DFT results

| crystal | space group | case | functional | remark | result |
|---|---|---|---|---|---|
| the reaction CHCHC* → CHC* + CH* on Al/Cu-terminated θ-CuAl2(101) | - | - | harmonic transition-state theory on RPBE//rev-vdW-DF2 | - | base-10 logarithm of the forward reaction rate constant in s⁻¹ at 200 °C -2.8; base-10 logarithm of the forward reaction rate constant in s⁻¹ at 300 °C 0.0; base-10 logarithm of the forward reaction rate constant in s⁻¹ at 400 °C 1.9; lg(k_rev/s⁻¹) at 300 °C, site-normalised, unit coverages 9.0 |
| C (carbon) | Fd3̄m | Ir substitutional, charge state -1, free-carrier scattering neglected | PBEsol (partly with r2SCAN force constants) + T-matrix and Boltzmann transport | the same calculation in r2SCAN missed its lab check on dopants that give free carriers; rough, as it's largely extrapolated to long waves; from a small supercell, whose images affect the defect strongly; the force constants are rough | κ_ph (T = 300 K, n_def = 1 × 10²¹ cm⁻³) 69.9 W/mK |